| compound | symmetry | system | experiment | method | remark | result |
|---|---|---|---|---|---|---|
| LaScFe4 | F-43m | +3% uniaxial strain along [001] | - | DFT (PBE) | - | net spin moment 1.15 μ_B/atom |
| V3InN4 | Pm-3m | - | - | DFT (PBEsol) | not the ground state | formation energy -0.52 eV atom⁻¹ |
| ZrTi3Si4 | Pmm2 | - | - | PET-OMat-S (machine-learned potential) | - | frequency of the lowest Γ-point optical mode (negative values denote imaginary frequencies) 60.96 cm^-1 |
| anatase-type ZrO2 | - | - | - | DFT (PBE) | - | structural energy difference relative to the P21/c form 7.35 meV per atom |
| CrFe3O6 | R3 | - | - | DFT (PBE) | - | net spin moment 0.20 μ_B/atom |
| GdAlB4 | Cmmm | - | - | PBE+U | - | cell volume per atom 10.4 Å3/atom |
| Hf2ZrS3Se3 | P3m1 | - | - | PET-MAD-S 1.6+D3(BJ) (machine-learned potential) | - | frequency of the lowest Γ-point optical mode (negative values denote imaginary frequencies) 19.74 cm^-1 |
| Ga4PAs3 | R3m | -4.5% uniaxial strain along [0001], other dimensions held | GaP0.25As0.75 (alloy, F-43m): electron mass = 0.15 m_e (5.7e+18 carriers per cm³, 300 K, n-type, reflectivity and Faraday rotation) | DFT (PBE) | - | effective mass of electrons 0.13 m0 |
| NaPbAs | P4/nmm | - | - | DFT (PBEsol) | - | formation energy -0.10 eV atom⁻¹ |
| RbMg2AsSe | I-4m2 | -1.5% biaxial strain in the (001) plane, other dimensions held | - | PBEsol+D3 | - | frequency of the lowest Γ-point optical mode (negative values denote imaginary frequencies) 42.99 cm^-1 |
| MgZnCo4O8 | F-43m | - | - | DFT (PBEsol) | - | calculated E_g^dir 0.629 eV |
| In10GaSn | C2 | +1.2% biaxial strain in the (001) plane | - | MACE-MPA-0 (machine-learned potential) | - | cell volume per atom 26.7 Å3/atom |
| ZrNbN2 | P4/mmm | -3% uniaxial strain along [110] | - | DFT (PBE) | - | a-axis length 3.147 Å; unit-cell parameter c 4.538 Å; density 7.842 g cm⁻³; mean nearest-neighbour (NN) spacing 2.186 Å; minimum first-shell distance around Zr 2.186 Å; longest Zr bond length in the first coordination shell 2.269 Å |
| 2H-Ge | - | -2% biaxial strain in the (0001) plane | - | hybrid DFT (HSE06) | - | calculated E_g 0.20 eV |
| hcp Pt | P63/mmc | - | - | optB88-vdW | - | density of states within about 0.2 eV of the Fermi energy 1.978 states/eV per atom; avg. Fermi velocity v_F 3.602 10⁵ m/s |
| TaNb2AsP2 | Cm | +2% uniaxial strain along [100] | - | DFT (LDA) | - | calculated E_g 0.00 eV |
| YSc6InN8 | C2/m | - | - | PET-OMAD-S (machine-learned potential) | - | frequency of the lowest Γ-point optical mode (negative values denote imaginary frequencies) 126.8 cm^-1 |
| YSc2N3 | P-3m1 | - | - | DFT (PBEsol) | - | DOS(E_F) 0.023 states/eV per atom |
| Hf3Bi2S3 | P-62m | - | - | PET-OMAD-S (machine-learned potential) | - | bulk modulus K 79 GPa |
| Fe3Co2O5 | R-3m | - | - | PET-OMat-S (machine-learned potential) | doubtful: it relaxed to a cell whose proportions differ from the given one's by over 8% | cell volume per atom 10.3 Å3/atom |
| Ge3C2 | R3m | - | - | rev-vdW-DF2 | - | a-axis length 3.183 Å; unit-cell parameter c 50.97 Å; density 5.391 g cm⁻³; mean nearest-neighbour (NN) spacing 1.990 Å |
| RuPtNi2Ge4 | Pm | -1.2% biaxial strain in the (001) plane | - | MACE-MPA-0 (machine-learned potential) | - | energy difference ΔE with respect to the unstrained lattice 2.508 meV per atom; average in-plane normal stress (+ tensile, − compressive) -2.242 GPa |
| Mn2PdAu | Fm-3m | - | - | PET-OMat-S (machine-learned potential) | not the ground state | frequency of the lowest Γ-point optical mode (negative values denote imaginary frequencies) 81.40 cm^-1 |
| Cd2Hg2S3Se | P3m1 | -2% biaxial strain in the (10-10) plane | - | DFT (LDA) | - | energy difference ΔE with respect to the unstrained lattice 4.377 meV per atom; average in-plane normal stress (+ tensile, − compressive) -1.386 GPa |
| TiZrN2 | P4/mmm | at 4 GPa | - | DFT (PBE) | - | density of states within about 0.2 eV of the Fermi energy 0.417 states/eV per atom; avg. Fermi velocity v_F 7.310 10⁵ m/s |
| SnHfSi2O8 | C2 | on the lattice of SnGeSi2O8 | - | HSE06@PBE | - | calculated E_g 5.18 eV |
| ZrTi3O8 | C222 | +2.4% biaxial strain in the (010) plane, other dimensions held | - | DFT (PBE) | - | effective mass of electrons 0.72 m0 |
| SnGe7 | Pmm2 | - | - | rSCAN | - | density of states within about 0.2 eV of the Fermi energy 0.019 states/eV per atom |
| Sn2SiS4 | P21/c | +4.5% uniaxial strain along [010], other dimensions held | unstrained Sn2SiS4 (monoclinic, P21/c): band gap = 2.0 eV | HSE06@PBE | - | calculated E_g 2.69 eV |
| Pb6C5Ge | P3m1 | - | - | rVV10 | - | cell volume per atom 21.8 Å3/atom |
| Pt3NiGeSi3 | Pm | at 12 GPa | - | DFT (PBE) | - | a-axis length 5.478 Å; unit cell dimension b 3.498 Å; unit-cell parameter c 5.878 Å; density 11.81 g cm⁻³; mean nearest-neighbour (NN) spacing 2.364 Å; minimum first-shell distance around Ge 2.398 Å |
| Ti2Pt2SiGe | P-4m2 | -2.4% uniaxial strain along [100] | - | DFT (PBEsol) | - | energy difference ΔE with respect to the unstrained lattice 5.720 meV per atom; uniaxial stress σ (positive in tension) -4.383 GPa |